compound & symmetry & system & method & result \\
\hline
subsurface interstitial H under the Pt(111) surface & - & 2.1 H atoms/nm², most stable site 2.15 to 4.3 Å deep & r2SCAN+rVV10 on rescaled rev-vdW-DF2 geometries & absorption energy of H relative to ½ H2(g) (negative = exothermic) 0.60 eV \\
monoclinic HfO2 & P2_1/c, No. 14 & F_O-Si_Hf associate, charge 0, spin 1/2, on the O site with 3 Hf at a mean 2.08 Å, about C1 symmetry, nucleus: O with 1 Si at 1.72 Å and 3 Hf at 2.19 to 2.37 Å, 1.72 Å from the atom with the most spin & HSE06 & ¹⁷O HFC principal value Aii (lowest in magnitude) -38.5 MHz; intermediate-magnitude principal value of the ¹⁷O hyperfine tensor -38.7 MHz; largest-magnitude principal value of the ¹⁷O hyperfine tensor -57.6 MHz; core correction A1c to the ¹⁷O Fermi-contact hyperfine coupling 4.13 MHz \\